According to r2SCAN, Y4W2Si3C3 (C2/c, No. 15) has a band center ε_2p − E_F of occupied C states of -3.48 eV.
At the r2SCAN level, Hf4InC3 (P6_3/mmc, No. 194) shows a band center ε_2p − E_F of occupied C states of -3.42 eV.
According to r2SCAN, Cu13Ge3MoS16 (P-43n) has a band center ε_4d − E_F of occupied Mo states of -4.31 eV, a 3p orbital population per S atom (occupied states) of 4.7 and a band center ε_3p − E_F of occupied S states of -4.23 eV.
According to r2SCAN, Cu2SnSe2S (Cmc2_1, No. 36) has a band center ε_4p − E_F of occupied Se states of -3.78 eV, a 3p orbital population per S atom (occupied states) of 4.7 and a band center ε_3p − E_F of occupied S states of -4.89 eV.
According to r2SCAN, PaCuP2 (I4/mmm, No. 139) has a band center ε_3p − E_F of occupied P states of -4.18 eV.
At the r2SCAN+rVV10 level, Ag5In2Cl12 (C2/m) shows a band center ε_3p − E_F of occupied Cl states of -3.27 eV.
At the r2SCAN+rVV10 level, Ba2SnSbSe5 (Cmc2_1, No. 36) shows a band center ε_5s − E_F of occupied Sb states of -9.19 eV, a 5p orbital population per Sb atom (occupied states) of 2.5, a 4p orbital population per Se atom (occupied states) of 4.9 and a band center ε_4p − E_F of occupied Se states of -3.18 eV.
According to r2SCAN, Na2Cu2SnS4 (C2/m) has a band center ε_3p − E_F of occupied S states of -3.64 eV.
According to r2SCAN+rVV10, KGaSb (Pmmn) has a band center ε_5s − E_F of occupied Sb states of -9.63 eV, a 5p orbital population per Sb atom (occupied states) of 3.7 and a band center ε_5p − E_F of occupied Sb states of -3.10 eV.
According to r2SCAN+rVV10, Y3Sb2S (Immm) has a band center ε_3p − E_F of occupied S states of -5.03 eV.
According to r2SCAN+rVV10, Y6Sb2AsTe3 (C2/m, No. 12) has a band center ε_4s − E_F of occupied As states of -11.50 eV, a 4p orbital population per As atom (occupied states) of 3.9, a band center ε_4p − E_F of occupied As states of -3.43 eV, a 5s orbital population per Te atom (occupied states) of 1.6, a band center ε_5s − E_F of occupied Te states of -12.59 eV and a 5p orbital population per Te atom (occupied states) of 4.6.
At the r2SCAN+rVV10 level, Y5GeTe5 (C2/m, No. 12) shows a band center ε_5s − E_F of occupied Te states of -11.97 eV, a 5p orbital population per Te atom (occupied states) of 4.6 and a band center ε_5p − E_F of occupied Te states of -3.58 eV.
According to r2SCAN+rVV10, La6Ge2AsTe3 (C2/m) has a band center ε_4p − E_F of occupied Ge states of -1.23 eV, a 4s orbital population per As atom (occupied states) of 1.5, a band center ε_4s − E_F of occupied As states of -10.40 eV, a 4p orbital population per As atom (occupied states) of 3.8, a band center ε_4p − E_F of occupied As states of -2.40 eV and a 5s orbital population per Te atom (occupied states) of 1.6.
According to r2SCAN+rVV10, Y6Ge2BiSe3 (C2/m, No. 12) has a band center ε_6s − E_F of occupied Bi states of -11.33 eV, a 6p orbital population per Bi atom (occupied states) of 3.8, a band center ε_6p − E_F of occupied Bi states of -2.63 eV, a 4p orbital population per Se atom (occupied states) of 4.7 and a band center ε_4p − E_F of occupied Se states of -4.56 eV.
At the r2SCAN+rVV10 level, Cs2Tl2Te2Se (C2/m, No. 12) shows a band center ε_5s − E_F of occupied Te states of -10.62 eV, a 5p orbital population per Te atom (occupied states) of 4.6, a band center ε_5p − E_F of occupied Te states of -1.83 eV, a 4p orbital population per Se atom (occupied states) of 4.8 and a band center ε_4p − E_F of occupied Se states of -1.79 eV.
According to r2SCAN+rVV10, Tl2AgPbBr6 (P21/c) has a band center ε_6s − E_F of occupied Pb states of -7.08 eV, a 6p orbital population per Pb atom (occupied states) of 1.5, a 4p orbital population per Br atom (occupied states) of 5.4 and a band center ε_4p − E_F of occupied Br states of -2.09 eV.
At the r2SCAN+rVV10 level, Hg2MnTa2Se6 (C2/m, No. 12) shows a band center ε_4p − E_F of occupied Se states of -3.48 eV.
At the r2SCAN+rVV10 level, CsAmTe4 (P4/nbm) shows a band center ε_5s − E_F of occupied Te states of -10.78 eV, a 5p orbital population per Te atom (occupied states) of 4.3 and a band center ε_5p − E_F of occupied Te states of -2.29 eV.
At the r2SCAN level, Pt4GaBi5 (C2/m) shows a band center ε_6s − E_F of occupied Bi states of -10.92 eV, a 6p orbital population per Bi atom (occupied states) of 3.0 and a band center ε_6p − E_F of occupied Bi states of -3.09 eV.
At the r2SCAN level, BiCu3S4 (Pmn2_1, No. 31) shows a band center ε_3p − E_F of occupied S states of -3.67 eV.
According to r2SCAN, HfAsSe (Immm, No. 71) has a band center ε_4p − E_F of occupied Se states of -3.25 eV.
At the r2SCAN+rVV10 level, KTh2Se6 (Immm, No. 71) shows a band center ε_4p − E_F of occupied Se states of -2.77 eV.
According to r2SCAN, CrPuS3 (Pnma, No. 62) has a band center ε_3p − E_F of occupied S states of -3.54 eV.
At the r2SCAN+rVV10 level, Au2InGaTe4 (I-4, No. 82) shows a band center ε_4s − E_F of occupied Ga states of -7.50 eV, a 4p orbital population per Ga atom (occupied states) of 1.9, a 5s orbital population per Te atom (occupied states) of 1.7, a band center ε_5s − E_F of occupied Te states of -11.94 eV, a 5p orbital population per Te atom (occupied states) of 4.3 and a band center ε_5p − E_F of occupied Te states of -3.45 eV.